With PBE0, we obtain for ordered Rb₀.₅Na₂.₅As (space group Immm) a calculated Eg (direct) of 0.909 eV.